We ran HSE12s on Nb5Mo7Pt2Al2 [Pm] and found that its electronic DOS in a window of about ±0.4 eV centered on the Fermi energy is 0.748 states/eV per atom. We ran GGA-PBEsol on Zn-site Al (AlZn) in Hf4ZnInN2 [P-6m2] (site fraction 1/4) and found that its electronic DOS in a window of about ±0.4 eV centered on the Fermi energy is 0.331 states/eV per atom. When a neutral As vacancy in Pd3As [P1] (32-atom cell) is calculated with HSE06, the electronic DOS in a window of about ±0.4 eV centered on the Fermi energy is 0.366 states/eV per atom. When Sn substituting for Al (6-fold site) in Cu2Al3 [P-3m1] (1 in 18) is calculated with BEEF-vdW, the electronic DOS in a window of about ±0.4 eV centered on the Fermi energy is 0.301 states/eV per atom. We ran LDA on L12 Fe3Ga [Pm-3m] and found that its electronic DOS in a window of about ±0.4 eV centered on the Fermi energy is 0.801 states/eV per atom, its spin polarisation near the Fermi level is -14.91 % and its largest local magnetic moment (spin contribution) is 2.179 Bohr magnetons. As measured, Fe3Ga (Fm-3m) has an ordered moment of 1.5 μB (for Fe, 298 K, site A). When Nb4Cr3 [P6/mmm] is calculated with HSE06, the electronic DOS in a window of about ±0.4 eV centered on the Fermi energy is 0.619 states/eV per atom. We ran MS0 on neutral antisite Zr on the Sc sublattice (ZrSc) in Sc6ZrS8 [Fm-3m] (supercell size: 30 atoms) and found that its electronic DOS in a window of about ±0.4 eV centered on the Fermi energy is 0.468 states/eV per atom. We ran r²SCAN on a neutral Hf vacancy in Hf2Mn3Ge [R-3m] (24-atom cell) and found that its electronic DOS in a window of about ±0.4 eV centered on the Fermi energy is 0.872 states/eV per atom, its spin polarisation near the Fermi level is -39.98 %, its cell spin magnetic moment is 31.64 Bohr magnetons and its largest local magnetic moment (spin contribution) is 3.262 Bohr magnetons. When Ta6W5Ru [Immm] is calculated with HSE06, the electronic DOS in a window of about ±0.4 eV centered on the Fermi energy is 0.480 states/eV per atom. We ran GGA-PBEsol on C-site B (BC) (site 1 of 2) in Ti5C3P2 [R-3m] (site fraction 1/12) and found that its electronic DOS in a window of about ±0.4 eV centered on the Fermi energy is 0.435 states/eV per atom. We ran MS-PBEl on La7Ni16 [Fmm2] and found that its electronic DOS in a window of about ±0.4 eV centered on the Fermi energy is 0.668 states/eV per atom. When Hf-site Sc (ScHf) in HfPd2Ag [P4/mmm] (site fraction 1/8) is calculated with rev-vdW-DF2, the electronic DOS in a window of about ±0.4 eV centered on the Fermi energy is 0.345 states/eV per atom. We ran r²SCAN on a neutral Co-on-Mo antisite in MoCo2Al [Fm-3m] (32-atom cell) and found that its electronic DOS in a window of about ±0.4 eV centered on the Fermi energy is 0.448 states/eV per atom, its spin polarisation near the Fermi level is 67.00 %, its cell spin magnetic moment is 22.91 Bohr magnetons and its largest local magnetic moment (spin contribution) is 1.814 Bohr magnetons. When Ge-site As (AsGe) in SrMg6Ge2 [P4/mmm] (site fraction 1/8) is calculated with HSE06, the electronic DOS in a window of about ±0.4 eV centered on the Fermi energy is 0.288 states/eV per atom. When Fe-site Al (AlFe) in FeIrPt6 [C2/m] (site fraction 1/4) is calculated with HISS, the electronic DOS in a window of about ±0.4 eV centered on the Fermi energy is 0.402 states/eV per atom, the spin polarisation near the Fermi level is -3.69 %, the cell spin magnetic moment is 17.02 Bohr magnetons and the largest local magnetic moment (spin contribution) is 3.904 Bohr magnetons. We ran HSE06 on Ge substituting for Al in Zn7Al [Fm-3m] (1 in 4) and found that its electronic DOS in a window of about ±0.4 eV centered on the Fermi energy is 0.275 states/eV per atom. When a neutral W vacancy (VW) in TaW2Mo [Fm-3m] (supercell size: 32 atoms) is calculated with r²SCAN, the electronic DOS in a window of about ±0.4 eV centered on the Fermi energy is 0.541 states/eV per atom. We ran rMS-RPBEl on TaWMo2N4 [P-3m1] and found that its electronic DOS in a window of about ±0.4 eV centered on the Fermi energy is 0.359 states/eV per atom. When Zn-site Cu (CuZn) in AgZnBi [C2/m] (site fraction 1/8) is calculated with r²SCAN, the electronic DOS in a window of about ±0.4 eV centered on the Fermi energy is 0.255 states/eV per atom. We ran HSE06 on a neutral Ca vacancy (VCa) in CaTi2Ir2 [I4/mmm] (supercell size: 25 atoms) and found that its electronic DOS in a window of about ±0.4 eV centered on the Fermi energy is 0.540 states/eV per atom. When neutral antisite Ge on the Sn sublattice (GeSn) (site 1 of 6) in Sn3Ge3Si [P1] (supercell size: 42 atoms) is calculated with LDA (remark: doubtful), the electronic DOS in a window of about ±0.4 eV centered on the Fermi energy is 0.098 states/eV per atom. When Si-site vanadium in tantalum disilicide (TaSi2) [P3112] (site fraction 1/18) is calculated with LDA, the electronic DOS in a window of about ±0.4 eV centered on the Fermi energy is 0.359 states/eV per atom. We ran r2SCAN+SOC on Y-site Zr (ZrY) (14-fold site) in Y6NiIn2 [P-62m] (site fraction 1/18) and found that its electronic DOS in a window of about ±0.4 eV centered on the Fermi energy is 1.187 states/eV per atom. When N-site O (ON) (site 3 of 4) in Ti2W5C3N4 [P3m1] (8.33% O-doped) is calculated with GGA-PBEsol, the electronic DOS in a window of about ±0.4 eV centered on the Fermi energy is 0.373 states/eV per atom. When LaTiAlGe2 [I-4m2] is calculated with r2SCAN+SOC, the electronic DOS in a window of about ±0.4 eV centered on the Fermi energy is 0.715 states/eV per atom. When Se-site P (PSe) (site 3 of 4) in Pt5Se8Te2 [P-3m1] (site fraction 1/24) is calculated with BEEF-vdW, the electronic DOS in a window of about ±0.4 eV centered on the Fermi energy is 0.303 states/eV per atom. When a neutral Nb vacancy (VNb) in TaNbCu2Al2 [Amm2] (supercell size: 36 atoms) is calculated with GGA-PBEsol (remark: doubtful: the average over energy may be far from the value at the Fermi level itself, and can even change the other way), the electronic DOS in a window of about ±0.4 eV centered on the Fermi energy is 0.601 states/eV per atom. We ran vdW-DF-cx on neutral antisite Mg on the Al sublattice (MgAl) in Mg2TaAlB8 [P6/mmm] (supercell size: 48 atoms) and found that its electronic DOS in a window of about ±0.4 eV centered on the Fermi energy is 0.167 states/eV per atom. We ran r²SCAN on Fe-site Zn (ZnFe) in FeRh2Pt9 [P4/mmm] (site fraction 1/4) and found that its electronic DOS in a window of about ±0.4 eV centered on the Fermi energy is 1.161 states/eV per atom, its spin polarisation near the Fermi level is -2.91 %, its cell spin magnetic moment is 22.08 Bohr magnetons and its largest local magnetic moment (spin contribution) is 3.589 Bohr magnetons. We ran HSE06 on a neutral Ag vacancy (VAg) in Ag2InNiF8 [P2/m] (supercell size: 24 atoms) and found that its electronic DOS in a window of about ±0.4 eV centered on the Fermi energy is 0.098 states/eV per atom, its spin polarisation near the Fermi level is 99.80 %, its cell spin magnetic moment is 1 Bohr magnetons and its largest local magnetic moment (spin contribution) is 1.600 Bohr magnetons. We ran SOGGA on a neutral Ti vacancy in orthorhombic TiNiSi [Pnma] (24-atom cell) and found that its electronic DOS in a window of about ±0.4 eV centered on the Fermi energy is 0.697 states/eV per atom. When Ti6HfCN6 [R3m] is calculated with PBEsol+U, the electronic DOS in a window of about ±0.4 eV centered on the Fermi energy is 0.378 states/eV per atom.